DFT results

DFT-PBEsol predicts that Pb₄SnSTe₄ [R3̄m] (-1% (101̄0) biaxial strain) has a volume of 30.9 Å³ per atom.

hybrid DFT (HSE06) predicts that ScGeSbSe4 [R3m] (remark: doubtful: it includes the strain energy of another functional's geometry) has a formation energy of -0.80 eV per atom.

DFT-PBEsol predicts that CaLa₂Mg intermetallic [P4/mmm] has a formation energy of 0.01 eV per atom.

CHGNet 0.3.0 (machine-learned potential) gives cadmium vanadium aluminum oxide (CdVAlO₄) [Imma] an elastic Debye temperature of 392.5 K.

MS1 gives niobium chromium carbide (Nb₃CrC₄) [Pm3̄m] (-1% (001) biaxial strain) a density of states within about 0.2 eV of the Fermi level of 0.286 states/eV per atom, a spin polarisation near the Fermi level of -3.94 %, a largest spin moment on one atom of 2.327 μB, an energy relative to the unstrained cell of 5.024 meV/atom and a mean in-plane stress, positive in tension of -7.897 GPa.

MS2 predicts that MoAu2 [Fd-3m] has a volume of 17.3 Å³ per atom.

DFT (r2SCAN) predicts that Sr₂Zn₂OSe₂F₂ [I4/mmm] has a lowest optical phonon at the zone centre (negative if imaginary) of -34.05 cm⁻¹, a mean electronic relative permittivity of 4.710, a long-wavelength refractive index (mean over directions) of 2.170 and a birefringence (extraordinary less ordinary index) of -0.217.

DFT (r2SCAN) gives LaAg₂Al₂ intermetallic [I4/mmm] a formation energy of -0.38 eV per atom.

hybrid DFT (HSE06) gives HgZn3S2Te2 [R3m] a theoretical smallest direct gap of 0.245 eV.

DFT (r2SCAN) predicts that ZrZn₅Ga intermetallic [P4/mmm] has a formation energy of -0.03 eV per atom.

DFT (r2SCAN) gives Sr₅In intermetallic [R32] a formation energy of -0.04 eV per atom.

hybrid DFT (HSE06) predicts that Lu₄Te₅S [Pm] has a formation energy of -1.65 eV per atom.